DFT-r2SCAN run on TiMn3S6 (R3) finished: rms displacement of Mn along c at 298 K = 0.095 Å, rms vibrational amplitude of manganese in a direction perpendicular to c at 298 K = 0.092 Å, rms displacement of Ti along c at 298 K = 0.096 Å, rms vibrational amplitude of titanium in a direction perpendicular to c at 298 K = 0.099 Å, rms displacement of S along c at 298 K = 0.100 Å, rms vibrational amplitude of sulfur in a direction perpendicular to c at 298 K = 0.092 Å
r2SCAN + spin-orbit coupling run on La2FeIr2 (Immm) finished: Fe orbital moment for magnetization along [1 −0.95 0] = 0.036 μB, Ir orbital moment for magnetization along [1 −0.95 0] = 0.019 μB, Fe orbital moment for magnetization along [1 0.52 0] = 0.038 μB, Ir orbital moment for magnetization along [1 0.52 0] = -0.008 μB